Within hybrid DFT (HSE06), Ga2Al3BN2As4 (space group Cm) is found to have a DOS near E$_F$ (about ±0.4 eV) of 0.042 states/eV per atom.
Pb$_3$SnS$_2$Se$_2$ (space group Cmmm, orthorhombic) (under 4 GPa pressure) was studied in DFT (PBEsol), where its minimum optical phonon frequency ω$_{min}$ at the Γ point (imaginary modes negative) equals 24.92 cm^-1.
Ir$_5$ZnAl$_4$ (space group P4/mmm, tetragonal) was studied in PET-MAD-S 1.6 (machine-learned potential), where its bulk modulus equals 212 GPa.
Within PET-OMat-S (machine-learned potential), Hg2CdSeTe2 (space group Cm) is found to have a ΔE$_f$ of -0.27 eV per atom.
Nb$_2$TaC$_3$ (space group Immm, orthorhombic) was studied in PET-MAD-S 1.6 (machine-learned potential), where its minimum optical phonon frequency ω$_{min}$ at the Γ point (imaginary modes negative) equals 56.81 cm^-1.
CoNiZnGa (space group I$\bar{4}$m2, tetragonal) was studied in MVS, where its DOS near E$_F$ (about ±0.2 eV) equals 0.616 states/eV per atom and its mean magnitude of the group velocity on the Fermi surface equals 3.627 10⁵ m/s.
WPdSi$_2$ (space group P4/mmm, tetragonal) was studied in DFT (PBEsol), where its bulk modulus equals 206 GPa.
Ag$_3$Cu (space group Pmm2, orthorhombic) was studied in hybrid DFT (HSE06), where its DOS near E$_F$ (about ±0.2 eV) equals 0.228 states/eV per atom, its mean magnitude of the group velocity on the Fermi surface equals 12.78 10⁵ m/s, its VRH shear modulus G equals 28.07 GPa, its Hill-averaged Young's modulus equals 76.57 GPa, its Poisson's ratio (Hill) equals 0.364 and its v$_L$ (polycrystal) equals 3.668 km/s.
Within PET-OMat-S (machine-learned potential), V$_4$GaSiN$_2$ (space group P$\bar{6}$m2, hexagonal) is found to have a VRH shear modulus G of 106.3 GPa, a Hill-averaged Young's modulus of 266.7 GPa, an elastic stiffness constant C$_{11}$ of 290.0 GPa, an elastic stiffness constant C$_{12}$ of 95.40 GPa, an elastic stiffness constant C$_{13}$ of 137.6 GPa and an elastic stiffness constant C$_{33}$ of 316.1 GPa.
LaPdAsF (space group P4/nmm, tetragonal) was studied in DFT (r2SCAN), where its ΔE$_f$ equals -2.19 eV per atom.
Within SevenNet-0 (machine-learned potential), Hf$_6$N$_2$O (space group P$\bar{3}$1m, trigonal) is found to have a ΔE$_f$ of -1.47 eV per atom.
Within BEEF-vdW, ZrMoSe3Te (space group P3m1) is found to have a DOS near E$_F$ (about ±0.2 eV) of 0.416 states/eV per atom.